DFT results

According to MACE-MPA-0 (machine-learned potential), tetragonal RhY2Mg in P4/mmm has an elastic constant C44 of 29.40 GPa, a Poisson's ratio (Hill average) of 0.308, a longitudinal speed of sound in a polycrystal of 4.099 km/s, a transverse speed of sound in a polycrystal of 2.160 km/s and an elastic Debye temperature of 249.2 K.

According to PET-OMat-S (machine-learned potential), BaZn4Si3 in P4/mmm has an elastic constant C44 of 51.88 GPa, a Poisson's ratio (Hill average) of 0.230, a longitudinal speed of sound in a polycrystal of 4.837 km/s, a transverse speed of sound in a polycrystal of 2.865 km/s and an elastic Debye temperature of 351.0 K.

According to MACE-MPA-0+D3(BJ) (machine-learned potential), SrIn2SnO6 in R-3 has an elastic constant C44 of 29.94 GPa, a Poisson's ratio (Hill average) of 0.284, a longitudinal speed of sound in a polycrystal of 5.202 km/s, a transverse speed of sound in a polycrystal of 2.859 km/s and an elastic Debye temperature of 378.3 K.

According to MACE-MPA-0 (machine-learned potential), hexagonal Os3Sc3Ge2Si in P-62m has an elastic constant C44 of 109.2 GPa, a Poisson's ratio (Hill average) of 0.284, a longitudinal speed of sound in a polycrystal of 5.354 km/s, a transverse speed of sound in a polycrystal of 2.941 km/s and an elastic Debye temperature of 387.3 K.

At the PET-OMat-S (machine-learned potential) level, tetragonal Tl2MgSiTe4 in I-42m shows an elastic constant C44 of 8.09 GPa, a Poisson's ratio (Hill average) of 0.303, a longitudinal speed of sound in a polycrystal of 2.287 km/s, a transverse speed of sound in a polycrystal of 1.216 km/s and an elastic Debye temperature of 126.2 K.

At the MACE-MPA-0 (machine-learned potential) level, rhombohedral Cu2BaSi in R-3m shows an elastic constant C44 of 13.37 GPa, a Poisson's ratio (Hill average) of 0.281, a longitudinal speed of sound in a polycrystal of 4.151 km/s, a transverse speed of sound in a polycrystal of 2.293 km/s and an elastic Debye temperature of 271.1 K.

According to PET-OMat-S (machine-learned potential), rhombohedral CuV3Ta2 in R-3m has an elastic constant C44 of 65.03 GPa, a Poisson's ratio (Hill average) of 0.349, a longitudinal speed of sound in a polycrystal of 4.797 km/s, a transverse speed of sound in a polycrystal of 2.309 km/s and an elastic Debye temperature of 314.9 K.

According to MACE-MPA-0 (machine-learned potential), Ba2Zn2SiSn in P-6m2 has an elastic constant C44 of 21.51 GPa, a Poisson's ratio (Hill average) of 0.266, a longitudinal speed of sound in a polycrystal of 3.654 km/s, a transverse speed of sound in a polycrystal of 2.063 km/s and an elastic Debye temperature of 219.8 K.